First-principles data

Calculations on MgHgS2 [P-4m2] with r2SCAN meta-GGA yield a √⟨u²⟩ per Cartesian component for Mg at 0 K of 0.061 Å, a √⟨u²⟩ per Cartesian component for Hg at 0 K of 0.046 Å and a √⟨u²⟩ per Cartesian component for S at 0 K of 0.055 Å.
With r2SCAN+rVV10, we obtain for orthorhombic Sb2Se3 [Pnma] a √⟨u²⟩ per Cartesian component for Sb at 0 K of 0.045 Å and a √⟨u²⟩ per Cartesian component for Se at 0 K of 0.046 Å.
Calculations on ZrMo2O8 [C2/c] with r2SCAN meta-GGA yield a √⟨u²⟩ per Cartesian component for Zr at 0 K of 0.033 Å, a √⟨u²⟩ per Cartesian component for Mo at 0 K of 0.035 Å and a √⟨u²⟩ per Cartesian component for O at 0 K of 0.061 Å.
With r2SCAN+rVV10, we obtain for Sr3MnAs3 [Pnma] a √⟨u²⟩ per Cartesian component for Sr at 0 K of 0.045 Å, a √⟨u²⟩ per Cartesian component for Mn at 0 K of 0.047 Å and a √⟨u²⟩ per Cartesian component for As at 0 K of 0.045 Å.
Calculations on La2ScVS6 [P21/c] with r2SCAN meta-GGA yield a √⟨u²⟩ per Cartesian component for La at 0 K of 0.039 Å, a √⟨u²⟩ per Cartesian component for Sc at 0 K of 0.046 Å, a √⟨u²⟩ per Cartesian component for V at 0 K of 0.044 Å and a √⟨u²⟩ per Cartesian component for S at 0 K of 0.052 Å.
Calculations on spinel magnesium thioaluminate with r2SCAN meta-GGA yield a √⟨u²⟩ per Cartesian component for Mg at 0 K of 0.055 Å, a √⟨u²⟩ per Cartesian component for Al at 0 K of 0.053 Å and a √⟨u²⟩ per Cartesian component for S at 0 K of 0.049 Å.
With r2SCAN+rVV10, we obtain for RbLiSe [P4/nmm, no. 129] a √⟨u²⟩ per Cartesian component for Rb at 0 K of 0.053 Å, a √⟨u²⟩ per Cartesian component for Li at 0 K of 0.093 Å and a √⟨u²⟩ per Cartesian component for Se at 0 K of 0.047 Å.
Calculations on Ca2AlSbO6 [P21/c] with r2SCAN meta-GGA yield a √⟨u²⟩ per Cartesian component for Ca at 0 K of 0.047 Å, a √⟨u²⟩ per Cartesian component for Al at 0 K of 0.043 Å, a √⟨u²⟩ per Cartesian component for Sb at 0 K of 0.027 Å and a √⟨u²⟩ per Cartesian component for O at 0 K of 0.054 Å.